First-principles data

Task: estimate the PBE result for RbKBr2 (P4/mmm).
Answer: shear modulus (Hill average) 6.54 GPa, Young's modulus (Hill average) 17.10 GPa, elastic constant C11 35.66 GPa, elastic constant C12 4.07 GPa, elastic constant C13 4.26 GPa and elastic constant C33 36.10 GPa

Q: What does PBEsol give for the (11-20) surface of In2PSb (P3m1) (8.7 Å thick layer)?
A: The ionization potential is 4.98 eV.

Q: What does PBE give for the (001) surface of monoclinic ZrO2 (P21/c) (7.8 Å film) (remark: doubtful: it includes the strain energy of another functional's geometry)?
A: The surface energy is 1.13 J/m².
When ZrO2 (monoclinic, P21/c) is measured, the mean surface energy is 1.9 J/m² (surface enthalpy, derived from calorimetric data).

Task: estimate the PBE result for silicon incorporated on the gallium sublattice in ScGaO3 (R3c) (1 out of 8).
Answer: lattice constant a 5.227 Å, lattice constant c 14.06 Å, mean distance from the doped site to its 6 nearest neighbours 1.854 Å and change in volume per atom 0.632 %